ordered GeS0.25Se0.5Te0.25 (Pm), under uniaxial strain of +4.5% in the [001] direction / rev-vdW-DF2 / strain-induced change in total energy: 4.747 meV/atom / uniaxial stress (tension positive): 1.312 GPa
LiNbO3-type MgO3Si, +3% axial strain along [0001] at fixed cross-section / rigid-ion Morse (force field) / strain-induced change in total energy: 7.028 meV/atom / uniaxial stress (tension positive): 7.699 GPa
ordered InP0.25As0.75 (P-43m), +1.6% axial strain along [111] at fixed cross-section / GFN1-xTB (tight binding) / strain-induced change in total energy: 1.848 meV/atom / uniaxial stress (tension positive): 1.348 GPa
ordered Sn0.25Ge0.5Si0.25O2 (P2/m), under biaxial strain of -0.5% in the (001) plane / MACE-MPA-0 (machine-learned potential) / strain-induced change in total energy: 0.539 meV/atom / mean biaxial stress (tension positive): -1.723 GPa
CaCd2P2 (P-3m1), +1.6% axial strain along [11-20] at fixed cross-section / DFT (PBEsol) / strain-induced change in total energy: 1.851 meV/atom / uniaxial stress (tension positive): 1.959 GPa
Ga2InN3 (Cm), -3% axial strain along [010] at fixed cross-section / PW91 / strain-induced change in total energy: 10.21 meV/atom / uniaxial stress (tension positive): -8.404 GPa
ordered Cd0.5Hg0.5InAlO4 (Pm), under biaxial strain of -2.4% in the (001) plane / AM05 / strain-induced change in total energy: 10.34 meV/atom / mean biaxial stress (tension positive): -5.715 GPa
Ba3HfO9Ti2 (Amm2), +2.4% axial strain along [001] at fixed cross-section / SevenNet-l3i5+D3(BJ) (machine-learned potential) / strain-induced change in total energy: 4.907 meV/atom / uniaxial stress (tension positive): 4.623 GPa
ordered Mg0.75Zn0.25O (Pm-3m), under uniaxial strain of +2.4% in the [111] direction / RPBE / strain-induced change in total energy: 4.923 meV/atom / uniaxial stress (tension positive): 6.742 GPa
HfMoO5 (Pm), -3% biaxial strain in the (001) plane / PET-OMat-S+D3(BJ) (machine-learned potential) / strain-induced change in total energy: 19.80 meV/atom / mean biaxial stress (tension positive): -7.843 GPa
ordered Li2Si0.5Ge0.5O3 (Cm), under uniaxial strain of +1.2% in the [001] direction / rigid-ion Morse (force field) / strain-induced change in total energy: 0.530 meV/atom / uniaxial stress (tension positive): 1.345 GPa
InGa7Se8 (P3m1), +2.4% shear strain between [1-100] and [0001] / PET-OMAD-S+D3(BJ) (machine-learned potential) / strain-induced change in total energy: 0.604 meV/atom / τ_shear: 0.333 GPa